CCSD(T)//ωB97X-D3(BJ) predicts that gaseous CoF2(NH2) (name: amidodifluorocobalt) (remark: not checked against measurements; a structure keeps a stray imaginary mode; not a one-electron transition, so may not be a spectrum's first strong band) has an anion vertical detachment energy of 3.49 eV.
B2GP-PLYP-D3(BJ)//ωB97X-D3(BJ) gives gaseous AlMe3(PH3) (name: trimethyl(phosphine)aluminium) (remark: not checked against measurements; the ion is at best metastable) an anion vertical detachment energy of 1.11 eV.
PBE0-D3(BJ)//ωB97X-D3(BJ) predicts that gaseous SF4Br (name: bromotetrafluorosulfur) (remark: not checked against measurements) has an anion vertical detachment energy of 4.40 eV.
r²SCAN-D4//ωB97X-D3(BJ) predicts that gaseous MnO2 (name: manganese dioxide) (remark: not checked against measurements; the double hybrid and the other functionals disagree) has an anion vertical detachment energy of 2.31 eV.
ωB97M-V//ωB97X-D3(BJ) predicts that gaseous RhOI2 (name: diiodooxorhodium) (remark: not checked against measurements; probably a little low, as the bonds to iodine come out too short) has an anion vertical detachment energy of 4.16 eV.
PBE0-D3(BJ)//ωB97X-D3(BJ) gives gaseous TiO(OH) (name: hydroxooxotitanium) (remark: not checked against measurements; a ground state's spin is unsure; not a one-electron transition, so may not be a spectrum's first strong band) an anion vertical detachment energy of 1.21 eV.
CCSD(T)//ωB97X-D3(BJ) predicts that gaseous CF3COF (name: trifluoroacetyl fluoride) (remark: not checked against measurements) has an anion vertical detachment energy of 1.72 eV.
PBE0-D3(BJ)//ωB97X-D3(BJ) gives gaseous Mo(NtBu)(OH)2 (name: (tert-butylimido)dihydroxomolybdenum) (remark: not checked against measurements) an anion vertical detachment energy of 0.95 eV.
r²SCAN-D4//ωB97X-D3(BJ) predicts that gaseous HfMeF (name: fluoro(methyl)hafnium) (remark: not checked against measurements) has an anion vertical detachment energy of 0.72 eV.
B2GP-PLYP-D3(BJ)//ωB97X-D3(BJ) gives gaseous Hf(CF3)(OMe)3 (name: trimethoxo(trifluoromethyl)hafnium) (remark: not checked against measurements; the ion is at best metastable) an anion vertical detachment energy of 1.33 eV.
r²SCAN-D4//ωB97X-D3(BJ) gives gaseous MoCl(NCMe) (name: (acetonitrile)chloromolybdenum) (remark: not checked against measurements) an anion vertical detachment energy of 1.65 eV.
CCSD(T)//ωB97X-D3(BJ) gives gaseous Zr(NMe2) (name: (dimethylamido)zirconium) (remark: not checked against measurements; not a one-electron transition, so may not be a spectrum's first strong band) an anion vertical detachment energy of 0.48 eV.